Calculated properties

Within ωB97M-V/SMD//B3LYP-D4, the Ge(GeH3)(OH)F-GeH3 + HF reaction in water (Ge-Ge cleavage, Ge cluster model) (explicit solvation by 3 further H2O, 1 mol dm⁻³ etchant, by an associative mechanism) (remark: this method missed its lab check; ωB97M-V's barriers for Ge and SiGe are far above those from measured etch rates) is found to have a Gibbs free energy of activation ΔG‡ at 25 °C for the greatest climb from the reactants or any previously reached minimum of 138.6 kJ mol⁻¹, a log10 of the Eyring rate constant per bond (s⁻¹) at 25 °C and 1 M etchant of -11.5 and a common logarithm of the per-bond second-order rate constant k2 in L mol⁻¹ s⁻¹ (Eyring theory, 25 °C, infinite dilution) of -11.5.
the reaction Ir(C2H4)2(acac)* → Ir(CH3C(O)CC(CH3)O)(C2H4)2* + H* on Ir(211) precovered with 7.7 NH per nm² (1.82 nm² cell, acac: acetylacetonate) was studied in r2SCAN+rVV10//rev-vdW-DF2 (remark: the same calculation in rev-vdW-DF2 missed its lab check on clean surfaces' barriers; the barrier may be far too high, as the path may not begin at the reactant's lowest pose; it binds differently on the clean surface), where its ETS(covered) − ETS(clean), both relative to the gas phase equals 2.71 eV.
one Cd atom on unsupported 1T-PtSe2 monolayer with one missing Pt atom (adsorption geometry, approach from the underside) was studied in r2SCAN+rVV10 (remark: this method missed its lab check), where its height relative to the layer mid-plane (negative below) equals -1.60 Å.
Within HISS, Zn_Si near the a-SiO2/a-InGaZnO4 interface (model 2) (1.6 Å into the amorphous SiO2 from interface 2, at a site bonded to 4 O, Fermi level at the VBM of amorphous InGaZnO4, against hcp Zn and Si) (remark: one site in one model; includes a wider rearrangement of the stack; a hybrid's energy for a metal is a doubtful reference; not checked against measurements) is found to have a defect formation energy E_f for q = -1 of 9.51 eV.
An N atom (in C4H13N2Si; bonded to 2 C and Si; accepting an H bond from O) of the adsorbed product of the step O-H* + SiH(NMe2)3 → O-SiH(NMe2)2* + HNMe2 on hydroxylated (0001)-oriented α-Al2O3 slab with 5.1 singly coordinated and 5.1 bridging OH groups per nm² (adsorbed at a surface density of 0.73 × 10¹⁴ per cm²) was studied in r2SCAN ΔSCF on r2SCAN+rVV10 geometries (remark: its lab check passed, but had no case like this; the product may have lower forms), where its N 1s BE (vs. E_vac of the adsorbate-free surface, one-point calibration to experiment) equals 403.97 eV.
An O atom (bonded to 1 In, 1 Ga and 2 Zn at 1.88 to 2.13 Å) in amorphous phase of In-Ga-Zn-O with 1:3:2 cation stoichiometry (quenched sample no. 6, free of defects) was studied in HSE06 on r2SCAN geometries (remark: such values missed their lab check; a learned potential made the glass), where its nuclear quadrupole coupling constant C_Q of ¹⁷O equals 1.94 MHz.
Within r2SCAN+rVV10, the reaction O-GaEt2* + O3 → O-GaEt(CH2CH2-OOOH)* (oxidant's insertion; following O-H* + GaEt3 → O-GaEt2* + C2H6; the grafted Ga is bonded to one O and one OH of the surface) on hydroxylated (101) surface of α-cristobalite SiO2, 4.9 OH nm⁻², all single silanols (in-plane supercell area 1.63 nm²) is found to have a zero-point vibrational energy (ZPVE) correction to the TS energy, relative to the separated reactants of -0.11 eV and a ZPE(product) − ZPE(separated reactants) of 0.15 eV.
The ligand transfer F* + TaCl5 → Cl* + TaFCl4, which hands Cl to a top La atom (originally bonded to 9 F) on LaF3 (0001) (1.33 nm² slab cell) was studied in rev-vdW-DF2//r2SCAN+rVV10 (remark: not checked against measurements; other bonds change too), where its E_ads before reaction (negative = bound) equals -1.53 eV, its E_rxn, isolated reactants to isolated products equals -0.38 eV, its energy change from the separated reactants to the products as adsorbed, desorption not included equals -1.99 eV and its desorption energy (E_des) of the gas-phase product equals 1.61 eV.
B on N's site next to O on N's site in h-BN (P63/mmc) (at the measured lattice, charge 0, spin 1/2, about C1 symmetry, nucleus: B with 2 N at 1.44 to 1.46 Å and 1 B at 1.57 Å, 1.57 Å from the atom with the most spin) was studied in r2SCAN on HSE06 geometries, where its CQ(¹¹B) equals 4.50 MHz and its atomic spin population (Voronoi partitioning) equals 0.075 electrons.
the gas-phase dissociative electron attachment e⁻ + Si(SiMe3)Cl3 → SiCl3⁻ + SiMe3 was studied in CCSD(T)//ωB97X-D3(BJ) (remark: not checked against measurements), where its thermodynamic threshold energy at 0 K equals 0.70 eV.
N2 on clean GaAs(110) (not dissociated, surface concentration 0.74E14 cm-2) was studied in r2SCAN+rVV10, where its shortest adsorbate-surface N(ads)···Ga(surf) contact (non-bonded) equals 2.71 Å and its largest N-N bond length change, adsorbed minus free molecule equals 0.001 Å.
Within optB86b-vdW on r2SCAN geometries, potassium replacing aluminum in cubic intermetallic Mo3Al (Pm-3n) (remark: not checked against measurements) is found to have a K impurity formation energy, referenced to bulk K and bulk Al of 8.02 eV.
the reaction Rh(EtCp)(cod)* + O* → Rh(cod)* + cyclo[C(CH2CH3)CH(O)CHCHCH]* on Rh(100) (cod: 1,5-cyclooctadiene) was studied in harmonic transition-state theory on RPBE//rev-vdW-DF2 (remark: an adsorbed state has a lower form, perhaps behind a barrier; only an estimate, as no saddle converged), where its log10 k_fwd (s⁻¹ per site, unit coverages) at 200 °C equals 7.2, its log10 k_fwd (s⁻¹ per site, unit coverages) at 300 °C equals 8.2 and its log10 k_fwd (s⁻¹ per site, unit coverages) at 400 °C equals 8.9.
A substitutional iron impurity in tetragonal Ta (tantalum) (P42/mnm) (energetically preferred site among the inequivalent ones) was studied in RPBE on r2SCAN geometries, where its atomic magnetic moment of iron equals 1.32 Bohr magnetons.
the second transition state in the aqueous oxidation of the Si-C bond of Si(OH)F2-CH3 (a cluster model of a low-k organosilicate) by H2O2 (3 further explicit waters, etchant at 1 mol/L, multistep oxidation; at this point: C-O forms, Si-C breaks, O-O breaks and H transfer) was studied in B3LYP-D4/C-PCM, where its Si–C(leaving group) distance equals 2.012 Å and its abs(ν_imag) equals 530 1/cm.
gaseous SbMe2(tBu) (name: (tert-butyl)dimethylantimony) was studied in binary-encounter-Bethe (BEB) theory on G0W0 levels//ωB97X-D3(BJ) (remark: not checked against measurements), where its position of the maximum in the electron ionisation cross-section equals 66 eV.
Within r2SCAN meta-GGA, a Zn atom (bonded to 4 O; 2.84 Å from the defect) at an O vacancy holding two H (charge +2; as one H on metal and a hydroxyl; the missing O was bonded to 4 In; nearest metals In at 1.9 Å, In at 2.4 Å, In at 2.5 Å, In at 2.9 Å and Zn at 3.5 Å) in amorphous In-Zn oxide (In:Zn = 2:1) (remark: such values missed their lab check; a learned potential made the glass) is found to have a ⁶⁷Zn C_Q of 23.3 MHz and a ηQ of 0.63.
the aqueous equilibrium [Sc(SO4)(H2O)5]⁺ + H2O ⇌ [Sc(SO4)(OH)(H2O)5] + H⁺ (ligand, in any protonation state: sulfate) was studied in LC-ωPBE-D3(BJ)/SMD//B3LYP-D4 with no outer waters and a literature proton hydration energy (remark: the same calculation in ωB97M-V/SMD missed its lab check; the method's mean absolute error on like measurements is 4.1 log units), where its negative base-10 logarithm of the acid dissociation constant at 25 °C equals 8.6.
Tantalum diffusing by the vacancy mechanism in cubic intermetallic OsAl (Pm-3m) (begun from Ta on an Os site and an Os vacancy, lowest pair configuration with Ta relocated to an Al site) was studied in PBEsol on r2SCAN geometries (remark: not checked against measurements; an upper bound; activation energies built on it missed their lab check), where its migration energy for three-dimensional diffusion equals 3.63 eV and its highest transition-state energy among the impurity hops, referenced to the ground-state impurity–vacancy complex equals 2.32 eV.
Within HSE06 hybrid DFT, V_O near an interface of the La-doped HfO2/SiO2/Si(001) stack (4.8 Å into the amorphous HfO2 from interface 2, the first interface of SiO2 with HfO2, total charge 0, reaction: the O vacancy + H2 → 2 H on its cations) (remark: one path at one site in one model; the reactants have a lower arrangement; not checked against measurements) is found to have an initial-state energy on the reaction path, measured from the bare neutral site and isolated H2 of 0.05 eV.
Within rev-vdW-DF2, the band of the C-C stretch of CH3 bonded to C (mixed with the rock of CH3 bonded to C; the highest in wavenumber of 3 such; 3 modes per cell) at the reacting site after the step Hf(NEtMe)4 → Hf(NEtMe)3* + NEtMe* on bare Si(100), with buckled dimers (p(2×2)) (1.2 nm² cell) (remark: the product may have lower forms) is found to have an average length of the stretching bonds of 1.526 Å.
Within rev-vdW-DF2, the elementary step Si3H8* → SiH3SiH2* + SiH3* over the Si termination of Mo3Si(110) in the presence of preadsorbed chlorine (8.9 atoms/nm²) (slab cell with a surface area of 1.35 nm²) (remark: this method missed its lab check on clean surfaces' barriers; the layer rearranges into a higher form than its reference, and a lower one may exist; DFT didn't follow the whole path; it binds differently on the clean surface) is found to have an ETS(covered) − ETS(clean), both relative to the gas phase of 3.51 eV.
Within r2SCAN-D4/SMD//B3LYP-D4, the combined attack of H3PO4(aq) and H3O⁺(aq) that cleaves the Si–N bond in silicon nitride modeled as the cluster Si(NH2)3-NH2 (1 M pre-complexed etchant, +3 explicit H2O, associative route) (remark: this method missed its lab check; the change with temperature is unreliable; ωB97M-V's Si-N barriers are far below those from measured etch rates) is found to have a log10 of the Eyring rate constant per bond (s⁻¹) at 80 °C and 1 M preassociated etchant of 4.6 and a log10 of the Eyring rate constant per bond (s⁻¹) at 160 °C and 1 M preassociated etchant of 6.3.
The (375) surface plane of NiSi2 (nickel disilicide) (CaF2 type, unreconstructed, vicinal of (111), intact Si-Ni-Si terrace layer, 3rd lowest-energy edge (PBEsol, midpoint μ), min. CN = 4 at Ni, ΔN_Si = −1 per period vs. bulk + terraces) was studied in DFT (PBEsol) (remark: not checked against measurements), where its workfunction equals 4.6 eV.